DFT-r2SCAN run on Be7SiN6 (Pc), window: 880 1010 finished: integrated molar absorption coefficient of the strongest IR line from 880 to 1010 cm⁻¹ = 719 km/mol per formula unit, total IR intensity per unit volume between 880 and 1010 cm⁻¹ = 27.06 km/mol per Å³, strongest IR line intensity at 880–1010 cm⁻¹ normalized to the sum over the entire spectrum = 4 %, ω_max(Γ) without LO-TO splitting = 1076 cm⁻¹